DFT results

At the OFR2 level, PdPt4 (space group C2/m) (at 8 GPa) shows a density of states within about 0.2 eV of the Fermi level of 1.765 states/eV per atom.
At the r²SCAN level, MgLa2N (space group P63/mmc) (remark: doubtful) shows a density of states within about 0.2 eV of the Fermi level of 0.859 states/eV per atom.